Calculated properties

## wurtzite GaN in P63mc, Ca on Ga's site next to Mg on Ga's site, charge 0, spin 1, about C1 symmetry, nucleus: Ga with 4 N at 1.93 to 1.95 Å, 5.38 Å from the atom with the most spin
r²SCAN on HSE06 geometries results
⁶⁹Ga quadrupole coupling constant: 16.0 MHz
integrated spin magnetization in the atom's Voronoi volume: -0.007 electrons

## beta-gallium oxide in C2/m, calcium–chlorine complex (Ca_Ga–Cl_O), charge +1, spin 1/2, on the O site with 3 Ga at a mean 1.91 Å and the Ga site with 6 O at a mean 2.00 Å, about C1 symmetry, nucleus: Ga with 4 O at 1.81 to 1.91 Å, 1.91 Å from the atom with the most spin
HSE06 results
⁶⁹Ga quadrupole coupling constant: 31.7 MHz
ηQ: 0.40
integrated spin magnetization in the atom's Voronoi volume: -0.005 electrons
net s-electron spin within the atom's projector augmented-wave sphere: -0.005 electrons
PAW-sphere p spin population of the atom: -0.009 electrons
d-projected spin magnetization within the atom's PAW sphere: 0.006 electrons

## HZO in Pc, gallium–lanthanum complex (Ga_Hf–La_Hf), polar orthorhombic phase, Hf and Zr in alternate (001) planes, charge -1, spin 1/2, about C1 symmetry, nucleus: Ga with 4 O at 1.88 to 1.93 Å, part of the defect, 2.81 Å from the atom with the most spin
HSE06 results
remark: this charge is never the stable one
⁶⁹Ga quadrupole coupling constant: -32.1 MHz
ηQ: 0.85
integrated spin magnetization in the atom's Voronoi volume: -0.007 electrons
net s-electron spin within the atom's projector augmented-wave sphere: -0.002 electrons
PAW-sphere p spin population of the atom: -0.004 electrons

## rutile SnO2 in P42/mnm, Ga on Sn's site next to Zn on Sn's site, charge -2, spin 1/2, about Cs symmetry, nucleus: Ga with 6 O at 1.93 to 2.09 Å, part of the defect, 2.09 Å from the atom with the most spin
r²SCAN on HSE06 geometries results
⁶⁹Ga quadrupole coupling constant: -7.26 MHz
integrated spin magnetization in the atom's Voronoi volume: -0.008 electrons